- CuTaTe3 in Amm2: PET-OMAD-S (machine-learned potential) G_Hill 22.13 GPa, Hill-averaged Young's modulus 58.39 GPa
- CoS in P6₃/mmc, #194, at 7.5 gigapascals: PBE density of electronic states g(E) within roughly 0.2 eV on either side of the Fermi level 0.738 states/eV per atom, mean Fermi speed 3.275 10⁵ m/s
- Ta₂MoHg in Fm3̄m, #225, at 12 gigapascals: r2SCAN (remark: without LO-TO splitting) top zone-centre optical mode 215 cm-1
- La₂YTi₃O₉ in P4/mmm, #123: PBE calculated energy gap 0.00 eV